Calculations on a C-type Ho2O3(100)/4H SiC(11-20) stack with r²SCAN+rVV10 yield an ideal work of separation of 1.53 J/m², a smallest cross-interface atomic separation of 1.63 angstrom and a dipole-induced potential shift at the interface of -0.711 eV.
Calculations on a tetragonal Sn(100)/monoclinic CoGe(001) stack, lattice match 3 with r²SCAN+rVV10 yield a smallest cross-interface atomic separation of 2.40 angstrom and a work function difference (Sn minus CoGe) of 0.0748 eV.
With r²SCAN+rVV10, we obtain for Pm-3m CoAl(110) on F-43m CuBr(110) (remark: this method failed a lab check: work of separation) an ideal work of separation of 1.62 J/m².
With r²SCAN+rVV10 with HSE06 band edges, we obtain for a tetragonal TaO2(110) contact to zircon-type ZrSiO4(110) (remark: this method failed a lab check: a barrier's change between two metals on one substrate) a Schottky barrier height for electrons of 1.06 eV and a Schottky barrier height for holes of 5.43 eV.